DFT results

Compound; Symmetry; System; Method; Remark; Static εr; observed
lithium niobate-type ZnGeO3; -; -; PBEsol; -; 18.9; -
O6 Sc2 Sr3; I4/mmm; +2.4% biaxial strain parallel to (001), zero out-of-plane strain; r2SCAN; -; 41.8; -
Br1 Cl4 Cs2 I1 Sn1; I4mm; -; PBEsol+D3(BJ)-ATM; doubtful; 6.9; -
Na1 Rh1 S2; R-3m; -; LDA; doubtful; 15.0; -
Cl4 Cu2 Zn1; P-42m; -; PBEsol; -; 6.5; -
C1 O3 Sr1; R3m; +2% axial strain in the [1-100] direction; r²SCAN+D3(BJ)-ATM; -; 8.1; unstrained C1 O3 Sr1 (strontianite, Pnma): static permittivity = 8.85 (at 167 kHz)
Cl1 Na1 O2; C2/c; +1% [001] uniaxial strain, lateral dimensions fixed; r2SCAN; -; 4.5; -
Ag5 Ba2 La1 S1 Se5; Cm; -; PBEsol; doubtful; 15.8; -
Al2 As3 B2 P1; Cm; -; PBEsol; doubtful; 11.8; -
Au2 Ga1 O6 Sc1; P2/m; -; PBEsol; doubtful: two programs disagree under PBEsol; 29.4; -
Ba3 Ga2 O6; I4/mmm; -; LDA; -; 17.7; -
Ag1 As1 O4 Zn1; I-4; +1.5% isotropic strain within the (001) plane; r2SCAN; -; 8.2; -
Ba1 Br1 I1 O4; Aea2; -; r²SCAN+D3(BJ)-ATM; -; 7.0; -
Li3 P1 S1 Se3; Cm; -; PBEsol; -; 8.1; -
ordered Cs0.25K0.75H; I4/mmm; external pressure of 1.5 GPa; r2SCAN; -; 9.0; -
Ag1 Lu1 S2; C2; -; PBEsol; -; 16.8; -
Mg1 S1 Te4 Zn4; I-4; -; PBEsol; -; 10.7; -
Ca3 O6 Se1; R-3; -; PBEsol; -; 15.4; -
CaZn2SeO6; R3; -; r²SCAN+D3(BJ); -; 15.5; -
Al2 Mg3 O6; R3m; -; PBEsol; -; 10.1; -
KMgBiCl6; P312; -; r²SCAN+D3(BJ)-ATM; -; 7.7; -
O6 Sr1 V2; C2/m; external pressure of 4 GPa; PBEsol; -; 24.2; -
Al1 Na1 Po2; I4/mcm; -; r2SCAN; -; 18.9; -
zinc-blende BeS; F-43m; -; AM05; -; 7.3; -